Simulation summary

We ran r²SCAN on ordered YSc0.5In0.5N2 (Fmmm) and found that its E_form is -1.52 eV atom⁻¹.
We ran r²SCAN+D3(BJ) on C28H16N2 (C2/c) (remark: doubtful: the cell isn't fully relaxed) and found that its lowest ω_opt(Γ) (< 0 if imaginary) is 23.04 cm⁻¹.
We ran SG4 on CaLaPTe (R3m) and found that its lowest ω_opt(Γ) (< 0 if imaginary) is 97.45 cm⁻¹.
We ran DD-r²SCANH on ordered LiSr0.5Ca0.5MgSiN3 (C2) and found that its calculated Eg (direct) is 5.312 eV.
We ran mBEEF on ordered Hf0.5Ti2.5Ge2 (P4/m) and found that its calculated energy band gap is 0.00 eV.
We ran HSE06 on TaSn2 (Fddd) and found that its E_form is -0.06 eV atom⁻¹.
When In2S2Se (R-3m) is calculated with r²SCAN+D3(BJ), the electron band mass is 0.25 m_0.
When beryllium oxide (BeO) (P42/mnm) (uniaxially strained by -3% along [100]) is calculated with GLLB-SC, the reciprocal of the direction-averaged inverse hole effective mass is 1.726 m_0.
We ran LDA on TiCo2As2 (P-3m1) (+1.5% [1-100] uniaxial strain, lateral dimensions fixed) and found that its average DOS within approximately ±0.2 eV of the Fermi level is 0.884 states/eV per atom.
When Na3Ag3Bi2 (R-3m) is calculated with MACE-MPA-0 (machine-learned potential), the G_VRH is 11.32 GPa, the Young's modulus (Voigt–Reuss–Hill average) is 29.57 GPa, the elastic constant C11 is 42.30 GPa, the elastic constant C12 is 15.72 GPa, the elastic constant C13 is 15.82 GPa and the elastic constant C33 is 49.71 GPa.
We ran HSE06 on Ag6AsPO8 (R3) (-1.5% (10-10) biaxial strain) and found that its calculated energy band gap is 1.54 eV.
When Hf2NbSnS8 (P2/m) is calculated with PBEsol+DMFT, the largest local d moment surviving at long times in the paramagnet is 0.255 μB, the instantaneous d-shell moment (maximum over sites) is 1.671 μB and the mass enhancement m*/m is 1.124.
When C6H2B2Cl2O4 (P-1) is calculated with r²SCAN+D3(BJ) (remark: without LO-TO splitting), the highest-frequency Γ mode without LO–TO splitting is 3245 cm⁻¹.
When Sc3As2S (P63/mmc) is calculated with WC, the average DOS within approximately ±0.4 eV of the Fermi level is 0.344 states/eV per atom.
We ran PBEsol on ordered NiMo0.75W0.25S4 (C2) and found that its volume is 15.8 Å3/atom.
We ran SCAN+rVV10 on RhCo3N (Pm-3m) and found that its average DOS within approximately ±0.2 eV of the Fermi level is 0.864 states/eV per atom, its DOS spin polarization near EF is -80.61 % and its maximum atom-resolved spin moment is 1.842 μB.
We ran HSE06 on monoclinic copper germanium sulfide (-2% (100) biaxial strain) and found that its lattice parameter a is 6.514 Å, its unit-cell parameter b is 11.10 Å, its lattice parameter c is 6.307 Å, its theoretical density is 4.533 g cm⁻³, its average nearest-neighbor distance is 2.228 Å and its distance from germanium to the closest atom in its first coordination shell is 2.175 Å. As measured, Cu2GeS3 (Cc) has a = 5.3 Å (on the paper's own axes). As measured, unstrained Cu2GeS3 (Cc) has a density of 4.36 g/cm³.
When ordered TaPtSe2.5Te1.5 (P3m1) is calculated with optB88-vdW (remark: doubtful: it includes the strain energy of another functional's geometry), the E_form is -0.38 eV atom⁻¹.
We ran WC on Hf2N (P42/mnm) and found that its E_form is -1.50 eV atom⁻¹.
When PdAuSn4 (P4/mmm) is calculated with LDA, the volume is 23.3 Å3/atom.
When Sr3Ga2As4 (C2/c) (ε_biax = +1.6% in the (100) plane, all other strains zero) is calculated with r²SCAN, the electron band mass is 0.35 m_0.
When Lu2SSe2 (C2/m) (ordered variant in Immm) is calculated with r²SCAN, the volume is 26.0 Å3/atom.
We ran HSE06 on MgPbSnTe3 (P3m1) and found that its lattice parameter a is 4.438 Å, its lattice parameter c is 10.90 Å, its theoretical density is 6.551 g cm⁻³, its average nearest-neighbor distance is 3.095 Å, its distance from lead to the closest atom in its first coordination shell is 3.214 Å and its distance from lead to the furthest atom in its first coordination sphere is 3.269 Å.
We ran PBEsol+SOC on uranium borocarbide (UBC) (Cmcm) (+1.6% (001) biaxial strain) and found that its volume is 11.7 Å3/atom.